Computed values

When the ligand transfer F* + SiCl2(CH3)2 → Cl* + SiFCl(CH3)2, which hands Cl to the added Ga atom (originally bonded to 6 F) on GaF₃(01-12) surface with one added formula unit of GaF₃ (2.01 nm² supercell) is calculated with rev-vdW-DF2//r2SCAN+rVV10 (remark: not checked against measurements; the product has a lower form), the reaction energy (from the most strongly bound state found to the separated products) is 1.08 eV. When (Gd, Ta) co-doped rutile TiO₂ with 1 Gd and 1 Ta on Ti sites in 16 formula units (lowest-energy arrangement identified, zero stress, space group Cm (No. 8), axes of the ideal rutile cell with a ≤ b) is calculated with PBEsol (remark: not checked against measurements; the rutile cell can't hold a distortion that may lower it; functionals disagree on how polar it is; the cell is polar, so this may be a frozen ferroelectric's response; undoped rutile TiO2 comes out much too soft; includes local shifts around the defects), the ionic polarization from formal charges is 14.3 μC/cm². We ran r2SCAN+rVV10//rev-vdW-DF2 on NiCp adsorbed on Al-terminated NiAl(100) (remark: the same calculation in rev-vdW-DF2 missed its lab check) and found that its formation energy (against Ni(s), CH4(g) and H2(g)) is 4.10 eV. When Ru substituting for Al at the (111) coherent twin boundary in scandium trialuminide (space group Pm-3m) (reflection twin boundary, value at this site minus that at its bulk site) is calculated with RPBE on rescaled r2SCAN geometries (VASP) (remark: not checked against measurements), the site energy (0.0 Å from the fault's middle, beside 8 Al and 4 Sc) is -0.189 eV and the site energy (2.3 Å from the fault's middle, beside 8 Al and 4 Sc) is 0.050 eV. We ran r²SCAN on a Zn atom (bonded to 4 O; 2.70 Å from the defect) at interstitial H (charge +1; as a hydroxyl; nearest metals Zn at 2.2 Å, Zn at 2.5 Å, Ga at 2.7 Å, Zn at 2.7 Å and Ga at 2.8 Å) in amorphous gallium-zinc oxide (1:1 Ga:Zn) (remark: such values missed their lab check; a learned potential made the glass; includes a lasting rearrangement of the glass) and found that its quadrupole coupling C_Q of ⁶⁷Zn is -16.2 MHz and its field-gradient asymmetry η is 0.14. We ran r2SCAN+rVV10 on the band of the Hf-Cl stretch of Cl bonded to Hf (the lower in wavenumber of 2 such; one mode per cell) at the reacting site after the step HfCl4 → HfCl3* + Cl* on uncovered InAs(110) (1.6 nm² surface cell) (remark: not checked against measurements; noisy force constants; the product may have lower forms) and found that its infrared intensity (per cell, field normal to the surface) is 0.0 km/mol. When the recoil ejection of RuO from the surface of (0001) surface of ruthenium, initially bare, with 1.3 oxygen atoms added per square nanometer (outward-normal kick to the whole RuO group incl. shared ligands, 9 Ru-Ru and 2 O-Ru bonds to the surface, Ru 1.09 Å below the highest atom, 0.76 nm² cell, 0 K, single trajectory at 10.3 eV recoil, departing fragment = kicked atoms plus ligands still attached, minus any that broke away) is calculated with r2SCAN molecular dynamics, the rise of the departing fragment (at 14.13 fs) is 0.56 Å, the rise of the departing fragment (at 28.37 fs) is 1.06 Å, the rise of the departing fragment (at 44.06 fs) is 1.52 Å, the rise of the departing fragment (at 64.56 fs) is 2.01 Å, the rise of the departing fragment (at 88.56 fs) is 2.52 Å and the rise of the departing fragment (at 115.56 fs) is 3.02 Å. We ran DD-r2SCAN on an iron atom occupying a germanium lattice site (FeGe) in rutile germanium dioxide (N↑ − N↓ equivalent to 3 μB at q = +1 and 2 μB at q = 0) (remark: such values missed their lab check) and found that its relaxation energy (charge +1, from the geometry of charge 0) is 0.63 eV, its Huang Rhys factor (charge +1, from the geometry of charge 0) is 9.8, its effective phonon energy (charge +1, along the +1/0 configuration coordinate) is 49 meV, its relaxation energy (charge 0, from the geometry of charge +1) is 0.66 eV, its Huang Rhys factor (charge 0, from the geometry of charge +1) is 10 and its effective phonon energy (charge 0, along the +1/0 configuration coordinate) is 52 meV. We ran vdW-DF2 on MgCp2 adsorbed on bare TiN(100) (coverage 0.86 per nm², intact) (remark: partly dissociated, with a bond stretched by over 18%) and found that its shortest bond from adsorbate Mg to surface N is 2.13 Å. When NO adsorbed on Mo(110) precovered with 1.1 PhMe per nm² (1.75 nm² cell) is calculated with optB88-vdW//rev-vdW-DF2 (remark: the same calculation in rev-vdW-DF2 missed its lab check on clean surfaces), the adsorption energy (negative if bound) is -3.85 eV. When a (110)-oriented SrTiO₃/CaTiO₃ perovskite superlattice (2/2 cation-plane period, relaxed to zero stress, P-1 symmetry, pseudocubic axes a ≤ b, monodomain at 0 K with the strain fixed) is calculated with r2SCAN+rVV10 with PBEsol's Born charges and ε∞ (remark: this method missed its lab check; omits the quantum motion that keeps real SrTiO3 non-polar), the permittivity between fields of ±1 MV/cm (normal to the layers) is 234, the polarization induced by 1 MV/cm (normal to the layers) is 20.65 μC/cm² and the energy density stored at 1 MV/cm (normal to the layers) is 6.86 J/cm³. We ran r2SCAN on r2SCAN+rVV10 geometries on HfS2 (P-3m1) with Br on 5.56% of the S sites (1.7×10²¹ cm⁻³) (bulk layered crystal, periodic array of neutral dopants, at the undoped r2SCAN+rVV10 lattice) (remark: not checked against measurements) and found that its change from spin-orbit coupling in the Fermi level's depth in the band (undoped host with as many electrons in rigid bands) is 0.000 eV.